Computed values

With HSE06, we obtain for Sc substituting for Hf in HfAg3S4 [P-43m] (1 in 4) a substitutional energy of 1.46 eV.

Calculations on Mg substituting for Sn in chalcopyrite ZnSnAs2 [I-42d] (1 in 8) with PBEsol yield a substitutional energy of 0.42 eV.

Calculations on Hf incorporated on the Y sublattice (Hf_Y) in monoclinic Mg5La2Y [#12] (substituted fraction x = 1/4) with r²SCAN yield a substitutional energy of 1.20 eV.

With PBEsol, we obtain for Zn substituting for In in SrInP [P3m1] (1 in 9) (remark: doubtful) a substitutional energy of 0.41 eV.

With r²SCAN, we obtain for S incorporated on the Se sublattice (S_Se) in rhombohedral La2PtSe [#166] (substituted fraction x = 1/7) a substitutional energy of -0.19 eV.

With r²SCAN, we obtain for Cd incorporated on the Sn sublattice (Cd_Sn) in rhombohedral CrRu2Sn [#166] (substituted fraction x = 1/8) a substitutional energy of 2.12 eV.

With PET-OMat-S (machine-learned potential), we obtain for Si incorporated on the P sublattice (Si_P) in enargite-type copper selenophosphate (substituted fraction x = 1/4) a substitutional energy of -1.24 eV.

Calculations on P substituting for S (site 1 of 3) in HfSnS3Se [Imm2] (1 in 12) with SCAN (remark: doubtful: it includes the strain energy of another functional's geometry) yield a substitutional energy of 2.66 eV.

With r²SCAN+D3(BJ)-ATM+SOC, we obtain for Zr incorporated on the Ti sublattice (Zr_Ti) in cubic Ti3AlC [#221] (substituted fraction x = 1/24) a substitutional energy of 0.45 eV.

With HSE06, we obtain for S incorporated on the O sublattice (S_O) in rhombohedral BaB2GeO6 [#148] (substituted fraction x = 1/24) a substitutional energy of 4.00 eV.

Calculations on Ag incorporated on the Cu sublattice (Ag_Cu) in hexagonal LaCu2Al3 [#191] (substituted fraction x = 1/18) with LDA (remark: doubtful: it includes the strain energy of another functional's geometry) yield a substitutional energy of 0.17 eV.

Calculations on F incorporated on the O sublattice (F_O) (next to 2 Ir and 1 Ru) in orthorhombic RuIrO4 [#65] (substituted fraction x = 1/16) with HSE06 yield a substitutional energy of -0.39 eV.

Calculations on Ge substituting for Si in IrPtSi [F-43m] (1 in 8) with PBEsol yield a substitutional energy of 1.35 eV.

Calculations on S incorporated on the O sublattice (S_O) (site 8 of 8) in monoclinic MgSn3Zn4O8 [#6] (substituted fraction x = 1/16) with r²SCAN+D3(BJ) yield a substitutional energy of 3.06 eV.

With N12, we obtain for In incorporated on the Nb sublattice (In_Nb) in tetragonal niobium arsenide (NbAs) [#109] (substituted fraction x = 1/18) (remark: doubtful) a substitutional energy of 3.74 eV.

Calculations on Ta substituting for Nb (site 1 of 2) in HfNbN2 [P-6m2] (1 in 12) with PBEsol yield a substitutional energy of 0.08 eV.